First-principles data

Formula, Case, Theory, Remark, Binding energy to a neighbouring Ni vacancy (positive if they attract) [eV], Barrier to hop into a neighbouring Ni vacancy [eV]
substitutional Pd on the Ni site in amorphous Ni50Zr50, site average, PBEsol on r²SCAN geometries, not checked against measurements; a learned potential made the glass; only 1 site gave a value; sites were chosen for an easy hop of the host's atom, -0.20, 0.40